PtP2 in Pnnm, #58; r2SCAN; mean on site force constant (Pt) 332 N/m; mean on site force constant (P) 266 N/m
Bi14Mo5O36 in C2; r2SCAN; strongest infrared line 738 cm-1; strongest infrared line's intensity 4845 km/mol; total infrared intensity 62199 km/mol; highest polar longitudinal frequency 901 cm-1
Zn3SeS2 in Cc, #9; r2SCAN (remark: signs depend on the cell's orientation); piezoelectric stress coefficient (e11) 0.07 C/m²; piezoelectric stress coefficient (e12) -0.07 C/m²; piezoelectric stress coefficient (e13) 0.00 C/m²; piezoelectric stress coefficient (e15) 0.04 C/m²; piezoelectric stress coefficient (e24) 0.05 C/m²; piezoelectric stress coefficient (e26) -0.07 C/m²
Cs2MnO4 in Pnma, #62; r²SCAN+U and HSE06; strongest infrared line 848 cm-1; strongest infrared line's intensity 770 km/mol; total infrared intensity 2349 km/mol; highest polar longitudinal frequency 941 cm-1